{"formula": "Ge3S2Se2Te2", "sg": "#156", "xc": "HSE06 hybrid DFT", "theoretical bandgap [eV]": 0.00}
{"formula": "Ru2YP2", "sg": "#139", "case": "+2.25% shear strain between [100] and [001]", "xc": "r2SCAN-L", "mean density of states in a window of roughly ±0.2 eV centred on EF [states/eV per atom]": 0.381}